trigonal CaLaPd2Sb2 in P-3m1 by DFT (r2SCAN) => formation energy -1.13 eV atom⁻¹
tetragonal Mg2HgZnS4 in I-42m by DFT-PBEsol => formation energy -0.96 eV atom⁻¹
monoclinic ZrSnS2Se2 in Cm by r2SCAN+rVV10 (remark: doubtful: it includes the strain energy of another functional's geometry) => formation energy -1.06 eV atom⁻¹
monoclinic InGa3P2As2 in Cm by GAM => formation energy -0.26 eV atom⁻¹
NaRbAu2 in P4/mmm by OFR2 => formation energy -0.19 eV atom⁻¹
orthorhombic GaAlB2Sb4 in Amm2 by MACE-MPA-0+D3(BJ) (machine-learned potential) => formation energy 0.24 eV atom⁻¹
trigonal SnGeSi4 in P3m1 by PET-OMAD-S (machine-learned potential) => formation energy 0.09 eV atom⁻¹
tetragonal Mg2Hg3O5 in I4/mmm by DFT (r2SCAN) => formation energy -1.17 eV atom⁻¹
cubic TaRu2In in Fm-3m by DFT (r2SCAN) => formation energy -0.43 eV atom⁻¹
tetragonal CuCd2GaSe4 in I-42m by hybrid DFT (HSE06) => formation energy -0.68 eV atom⁻¹
cubic BaSrYAsO6 in F-43m by DFT (r2SCAN) => formation energy -2.84 eV atom⁻¹
tetragonal CuHg2AlS4 in I-4 by mBEEF (remark: doubtful: it includes the strain energy of another functional's geometry) => formation energy -0.54 eV atom⁻¹